First-principles data

Calculations on monoclinic Bi₃Sb₂Br₂F₁₃ [Cc] with r2SCAN+rVV10 yield a cell volume per atom of 16.1 A^3/atom.
Calculations on trigonal Co₄Pt₂₃ [P-31m] with r2SCAN yield a cell volume per atom of 14.8 A^3/atom.
With HSE06, we obtain for Ba3AcMnFeTi2O12 [I41/amd] a calculated VBM–CBM gap of 3.11 eV.
With r2SCAN, we obtain for tetragonal CaY₂O₂ [I4/mmm] a magnetization M of 0.00 μB/atom.